Simulation summary

formula & method & Mo–O distance in the transition state, breaking bond [angstrom] & rigid-slab imaginary frequency at the first-order saddle point, given as a positive number [cm^-1] & net Bader charge of the adsorbate at the transition state [e] & ΔE_ZPE‡ for the forward reaction [eV] \\
\hline
surface reaction MoOF_ads → MoF_ads + O_ads on single-crystal Mo(321) & rev-vdW-DF2 & 2.39 & 129 & -0.97 & -0.03 \\